compound & system & functional & remark & mean E$_{seg}$ per solute atom (vs. most stable site in bulk MoSi$_{2}$, negative = bound) [eV] \\
\hline
N at the asymmetric 60° grain boundary (-9 3 4)/(-5 -1 20) in C11b MoSi2 & lowest arrangement found, 3.32 solute atoms per nm² & DFT (r2SCAN) & not checked against measurements; the solute changed the boundary's structure & -3.51 \\